Computed values

optB86b-vdW gives a bilayer of GaSe-type In2SSe (Se-In-In-S from the bottom) on GaSe-type In2SSe (S-In-In-Se from the bottom) sliding from AbbA BaaB to AbbA CbbC stacking (site order: bottom to top, uppercase = anion) (remark: not checked against measurements; sensitive to the choice of valence shells) an interlayer binding energy (in AbbA CbbC stacking) of 19.05 meV/Å², a barrier to slide out of AbbA CbbC stacking of 18.70 meV per unit cell, a sliding barrier per area (out of AbbA CbbC stacking) of 1.388 meV/Å², an interlayer sliding barrier for sliding away from AbbA BaaB stacking of 15.83 meV per unit cell and a peak interlayer shear stress (out of AbbA CbbC stacking) of 312 MPa.